Crystal & Symmetry & experiment & Theory & Calculated energy band gap [eV] \\
\hline
triclinic C13H15ClN2O4 & P-1 & - & HSE06 & 2.5 \\
orthorhombic LiCu2BP2O8(OH)2 & P212121 & - & r²SCAN & 1.6 \\
orthorhombic AgCrHfS4 & Imma & - & HSE06 & 1.6 \\
rhombohedral Ba2EuWO6 & R-3 & - & HSE06 & 0.6 \\
tetragonal Ca3Zn2Ga & P4/mmm & - & r²SCAN & 0.0 \\
orthorhombic CmBO3 & Pnma & - & r²SCAN & 3.7 \\
hexagonal BaCaSn & P63mc & - & r²SCAN & 0.2 \\
tetragonal Mg2SnSiAs4 & I-4 & - & HSE06 & 1.9 \\
monoclinic C10H12N4O5S2Zn & C2/c & - & r2SCAN+rVV10 & 3.6 \\
cubic ZrIrZnAl & F-43m & - & HSE06 & 0.4 \\
tetragonal Ta4Co5As5 & I-4 & - & HSE06 & 1.9 \\
orthorhombic SrGaO(BO3) & Pbam & - & r²SCAN & 4.4 \\
monoclinic Mn2Cr(PO4)3 & C2/c & - & HSE06 & 2.5 \\
TiMo15 & Cmmm & - & r²SCAN & 0.0 \\
C13H14Br2 & P-1 & - & r2SCAN+rVV10 & 4.2 \\
ScMo2Al & F-43m & - & HSE06 & 0.0 \\
triclinic C13H10BrNO2 & P-1 & - & HSE06 & 3.0 \\
monoclinic SrGa2GeO6 & C2/c & - & r²SCAN & 3.1 \\
orthorhombic CaVSb3 & Pbcm & - & r2SCAN+rVV10 & 0.0 \\
Y2Cu4GeSi3 & P-4m2 & - & r²SCAN & 0.0 \\
triclinic Hf2ON2 & P1 & - & HSE06 & 3.1 \\
Sr2TeSe & P4/mmm & - & HSE06 & 2.7 \\
orthorhombic Y2MgS4 & Pnma & Y2MgS4 (monoclinic): band gap 2.38 eV & HSE06 & 3.5 \\
tetragonal LiBaTe2 & P4/nmm & - & HSE06 & 0.0 \\
monoclinic CsUVO6 & P21/c & - & HSE06 & 3.9 \\
monoclinic Tl2Cu2ZrSe4 & C2/m & - & HSE06 & 0.8 \\
orthorhombic C7H8ClNOZn & P212121 & - & r2SCAN+rVV10 & 3.6 \\
tetragonal Cs4US5 & I4 & - & HSE06 & 2.2 \\
triclinic EuMoON2 & P1 & - & HSE06 & 0.0 \\
rhombohedral Y3O3Se & R-3 & - & HSE06 & 1.1 \\
triclinic LiVH4P4O14 & P-1 & - & HSE06 & 3.6 \\
trigonal YAgP2S6 & P-31c & - & GW (G0W0@r2SCAN) & 3.5 \\